crystal  symmetry  case  theory  remark  heat of formation [eV per atom]  lab value
cubic LaAlO3  Pm-3m  -  MS2  -  -3.55  La2Al2O6 (R-3c): formation enthalpy -3588 kJ/mol (298 K)
Al$_{3}$B$_{5}$N$_{8}$  P3m1  -  r2SCAN  doubtful: it includes the strain energy of another functional's geometry  -0.61  -
α-BeCl$_{2}$  Ibam  -  PET-OMAD-S+D3(BJ) (machine-learned potential)  -  -1.50  formation enthalpy -494 kJ/mol, or -1.71 eV/atom (SiS2 type)
Zn4S3Se  P3m1  -  PBE  -  -0.77  -
In$_{2}$Ga$_{2}$As$_{3}$Bi  P3m1  -  PBE  -  -0.14  -
IrNiSi$_{4}$  R-3m  -  SCAN  doubtful: it includes the strain energy of another functional's geometry  -0.49  -
Te$_{2}$Ta$_{2}$O$_{9}$  Fdd2  -  r2SCAN  doubtful: it includes the strain energy of another functional's geometry  -2.12  -
fluorite TiO$_{2}$  Fm-3m  -  r2SCAN  -  -3.07  TiO2 (rutile, P42/mnm): formation enthalpy -225.7 kcal/mol, or -3.262 eV/atom
HfMoS4  -  sheet  PBE  -  -1.01  -
ideal beta-cristobalite GeO$_{2}$  -  -  PBEsol  doubtful: it includes the strain energy of another functional's geometry  -1.31  GeO2 (phase not stated): formation enthalpy -538 kJ/mol, or -1.86 eV/atom (298 K)
TiIrO$_{4}$  Cmmm  -  TPSS  doubtful: it includes the strain energy of another functional's geometry  -1.85  -
Y$_{3}$Ga$_{8}$  Immm  -  rev-vdW-DF2  doubtful: it includes the strain energy of another functional's geometry  -0.55  -